First-principles data

Within SOGGA, a (100)-oriented slab of Zr4N5 (~11 Å thick, outermost N replaced by O) is found to have a density of states within about 0.2 eV of the Fermi level of 0.216 states/eV per atom.